## BiSbSe3 (R3m)
PBE+D3 results
isotropic shear modulus μ (Hill approximation): 21.38 GPa
VRH Young's modulus: 52.19 GPa
C11: 86.68 GPa
C12: 22.43 GPa
C13: 18.00 GPa
C33: 29.53 GPa

## Nb5MoN6 (P-6m2), biaxial ε_∥ = -1.6%, (0001) plane
GGA-PBEsol results
D(E) averaged from about 0.4 eV below to about 0.4 eV above E_F: 0.202 states/eV per atom
strain-induced change in total energy: 13.23 meV/atom
mean in-plane stress (negative in compression): -12.36 GPa

## Ca2AgSn (Amm2), uniaxial strain ∥ [001]: -2.4%
GGA-PBEsol results
cell parameter a: 4.808 Å
lattice parameter b: 3.903 Å
lattice constant c: 11.50 Å
density ρ: 4.719 g/cm3
average nearest-neighbor distance: 3.052 Å
smallest first-neighbour distance of tin: 2.917 Å

## Au2CuSn3 (P63/mcm)
PET-MAD-S 1.6 (machine-learned potential) results
cell volume per atom: 22 A^3/atom

## SnGeO2 (Cmc21)
TASK results
effective mass of electrons: 0.46 m_0

## TaNbC2 (P4/mmm)
r2SCAN meta-GGA results
mean magnitude of the group velocity on the Fermi surface: 8.909 10⁵ m/s

## CaZn3O4 (R3m)
GGA-PBEsol results
remark: doubtful
total (electronic + ionic) dielectric constant: 10

## PbMoCSn (Pmm2)
GGA-PBEsol results
density ρ: 8.614 g/cm3
average nearest-neighbor distance: 2.289 Å
cell parameter a: 3.080 Å
lattice parameter b: 3.108 Å
lattice constant c: 8.736 Å
average Pb-site bond length (4 nearest neighbors): 3.022 Å

## vacancy-ordered double perovskite potassium hexabromostannate(IV) (Fm-3m), biaxial ε_∥ = +1.6%, (001) plane
GGA-PBEsol results
computed lowest direct bandgap: 1.036 eV

## InGaNAs (R3m)
WC results
D(E) averaged from about 0.2 eV below to about 0.2 eV above E_F: 0.101 states/eV per atom

## Hf2Zr2C3N (R-3m), biaxial ε_∥ = +0.5%, (0001) plane
r2SCAN meta-GGA results
D(E) averaged from about 0.2 eV below to about 0.2 eV above E_F: 0.136 states/eV per atom
strain-induced change in total energy: 0.989 meV/atom
mean in-plane stress (negative in compression): 2.696 GPa

## CNb2 (P-3m1)
GGA-PBEsol results
cell volume per atom: 14 A^3/atom

## PdBr2 (C2/c), +1.2% shear strain between [001] and [010]
PBE+D3(BJ) results
average nearest-neighbor distance: 2.453 Å
smallest first-neighbour distance of palladium: 2.453 Å
first-shell Pd bond distance (max.): 2.455 Å

## copper, uniaxial strain ∥ [111]: +0.8%
GGA-PBEsol results
remark: doubtful
uniaxial normal stress (compression negative): 1.362 GPa

## TaWMoP3 (Cm), biaxial ε_∥ = -2%, (100) plane
DFT-LDA results
computed E_g: 0.0 eV

## RuNi2Si6 (P-3m1)
PET-OMat-S (machine-learned potential) results
compression modulus: 152 GPa

## Mg2Zn3S4Se (R3m)
r2SCAN meta-GGA results
remark: without LO-TO splitting
highest Γ-point phonon frequency: 408 cm⁻¹

## strontium tin oxide (P4/mbm), biaxial ε_∥ = -0.8%, (001) plane
rigid-ion Morse (force field) results
strain-induced change in total energy: 1.456 meV/atom
mean in-plane stress (negative in compression): -2.252 GPa

## Ti3Se2Te4 (P3m1), uniaxial strain ∥ [11-20]: +1.5%
PBE+D3(BJ) results
cell parameter a: 3.627 Å
lattice constant c: 18.67 Å
density ρ: 6.282 g/cm3
average nearest-neighbor distance: 2.652 Å
smallest first-neighbour distance of tellurium: 2.732 Å
first-shell Te bond distance (max.): 2.780 Å

## MoNiCu (P3m1)
EAM (force field) results
C11: 119.5 GPa
C12: 64.47 GPa
C13: 54.83 GPa
C33: 169.1 GPa
C44: 23.23 GPa

## KNiO2 (I-42d)
PET-OMat-S (machine-learned potential) results
remark: without LO-TO splitting
highest Γ-point phonon frequency: 697 cm⁻¹

## Al4SbAs3 (P-43m), uniaxial strain ∥ [001]: -1.5%
HSE06 hybrid DFT results
computed E_g: 1.3 eV

## CsRbSiBrI5 (Imm2), biaxial ε_∥ = +0.8%, (001) plane
HSE06@PBE results
computed E_g: 1.1 eV

## SrCu2O2 (I41/amd), +3% biaxial strain in the (001) plane
GGA-PBE results
strain-induced change in total energy: 5.108 meV/atom
mean in-plane stress (negative in compression): 2.148 GPa

## Ba2MnCoO6 (P4/mmm)
SevenNet-0 (machine-learned potential) results
isotropic shear modulus μ (Hill approximation): 52.59 GPa
VRH Young's modulus: 136.9 GPa
C11: 150.9 GPa
C12: 96.71 GPa
C13: 91.54 GPa
C33: 172.1 GPa

## SnPt2S6 (P-31m), biaxial ε_∥ = +1%, (0001) plane
GW (G0W0 from PBE) results
computed lowest direct bandgap: 1.561 eV

## CaCdSi2O6 (C2/c)
GGA-PBEsol results
remark: without LO-TO splitting
highest Γ-point phonon frequency: 1036 cm⁻¹

## Nb4C3N (Fmm2)
GGA-PBE results
cell volume per atom: 11 A^3/atom

## SnSSe (Cm), ordered, space group Cm, 42% unlike pairs
DFT-LDA results
remark: doubtful: it includes the strain energy of another functional's geometry
relative energy taking the Cm atomic ordering with 50% unlike-species pairs as zero: 0.417 meV/atom

## Cd2SeS (Pmn21), biaxial ε_∥ = +0.5%, (001) plane
revPBE results
cell volume per atom: 28 A^3/atom

## w-boron nitride, uniaxial strain ∥ [11-20]: -1%
GGA-PBEsol results
strain-induced change in total energy: 1.769 meV/atom
uniaxial normal stress (compression negative): -9.398 GPa

## In3GaAs4 (Cm)
GGA-PBE results
cell volume per atom: 28 A^3/atom